compound & space group & case & theory & remark & result & expt. \\
\hline
Cs2Rb3H5 & C2/m & - & r²SCAN & - & volume per atom 29.6 Å³/atom & - \\
lithium peroxide & P$\bar{6}$m2 & under an applied pressure of 4 GPa & r²SCAN & doubtful & Tr(κ$_L$)/3 at 300 K 10.44 W/(m K); phonon thermal conductivity along the c-axis at 300 K 12.81 W/(m K); κ$_l$,avg (300 K, no isotope scattering) 10.54 W/(m K) & - \\
Ta3Ru & P4/mmm & - & DFT-LDA & - & volume per atom 16.1 Å³/atom & - \\
RbGdIn$_2$I$_6$ & R3 & - & r²SCAN & - & volume per atom 48.6 Å³/atom & - \\
Y$_2$PdGe & Amm2 & - & PET-OMat-S (machine-learned potential) & - & volume per atom 23.0 Å³/atom & - \\
NbAuZn & Cmcm & - & GGA-PBEsol & - & heat of formation 0.01 eV atom⁻¹ & - \\
MgZn$_2$SeTe$_2$ & P3m1 & +2.4% [0001] uniaxial strain & PET-OMAD-S (machine-learned potential) & - & volume per atom 27.9 Å³/atom & - \\
Mo$_3$S$_3$Se$_2$Te & Cm & biaxial ε$_∥$ = +1.5%, (001) plane & GFN1-xTB (tight binding) & doubtful: it relaxed to a cell whose proportions differ from the given one's by over 8% & volume per atom 19.3 Å³/atom & - \\
Ca2AgMg & Amm2 & - & r²SCAN & - & transverse acoustic velocity v$_T$ in polycrystalline form 1.958 km/s; θ$_D$ from elastic constants 210.8 K & - \\
AgF$_2$H & P6$_3$/mmc & +4.5% shear, axes [1$\bar{1}$00] and [0001] & MACE-MPA-0 (machine-learned potential) & - & strain energy -0.086 meV/atom; shearing stress -0.041 GPa & - \\
Cs$_3$RbTe$_2$ & P$\bar{4}$m2 & biaxial ε$_∥$ = +0.75%, (001) plane & PET-OMat-S (machine-learned potential) & - & volume per atom 59.6 Å³/atom & - \\
In$_3$BiO$_7$ & Cmcm & - & SevenNet-0 (machine-learned potential) & - & bulk modulus K 152 GPa & - \\
HPbSeCl & C2/m & biaxial ε$_∥$ = +1.5%, (001) plane & r2SCAN+rVV10 & - & calculated minimum vertical band gap 2.150 eV & - \\
BiScO3 & R3c & - & PET-OMAD-S (machine-learned potential) & - & Hill-averaged shear modulus G$_H$ 44.77 GPa; Young's modulus (Voigt–Reuss–Hill average) 117.4 GPa; second-order elastic constant C$_{11}$ 199.8 GPa; second-order elastic constant C$_{12}$ 110.3 GPa; second-order elastic constant C$_{13}$ 56.91 GPa; second-order elastic constant C$_{33}$ 129.8 GPa & - \\
Ni$_5$SbTe$_2$ & I4/mmm & under an applied pressure of 8 GPa & DFT-LDA & - & near-Fermi-level density of states (DOS, window half-width ≈ 0.2 eV) 0.649 states/eV per atom & - \\
MnRuPtAl & F-43m & - & PET-OMat-S (machine-learned potential) & without LO-TO splitting & highest phonon wavenumber at q = 0 (without LO–TO splitting) 291 1/cm & - \\
post-perovskite MgGeO3 & Cmcm & +2.25% uniaxial strain along [010], other dimensions held & GGA-PBEsol & - & strain energy 4.673 meV/atom; uniaxial normal stress (compression negative) 7.148 GPa & - \\
CuIrGeS4 & Imma & - & GGA-PBEsol & - & transverse acoustic velocity v$_T$ in polycrystalline form 3.022 km/s; θ$_D$ from elastic constants 389.2 K & - \\
LaPdZnGe$_2$ & I$\bar{4}$m2 & biaxial ε$_∥$ = +2%, (110) plane & HSE & - & calculated E$_g$ 0.00 eV & - \\
CsAlTe2 & I4/mcm & - & B3PW91 & - & calculated E$_g$ 3.15 eV & - \\
wurtzite indium antimonide & - & (0001) plane strained biaxially by -4.5%, remaining dimensions unchanged & r²SCAN & doubtful: two programs disagree under PBEsol & strain energy 53.47 meV/atom & - \\
zinc selenide & - & -3% [001] uniaxial strain & r²SCAN & - & frequency of the lowest Γ-point optical mode (negative values denote imaginary frequencies) 204.7 1/cm; mean clamped-ion dielectric constant 6.413; mean long-wavelength refractive index 2.532 & unstrained ZnSe (F-43m): electronic permittivity 5.7, refractive index 2.44 (at 2000 nm, 298 K) \\
Ni2PdSn & P63/mmc & - & HSE & - & heat of formation -0.18 eV atom⁻¹ & - \\
CaSn$_2$Se$_3$ & Immm & - & PET-OMat-S+D3(BJ) (machine-learned potential) & without LO-TO splitting & highest phonon wavenumber at q = 0 (without LO–TO splitting) 192 1/cm & - \\